Computed values

When the (001) surface of AuSb2 (space group Pa-3) (10.2 Å film) is calculated with r2SCAN meta-GGA, the E_vac − EF is 4.38 eV.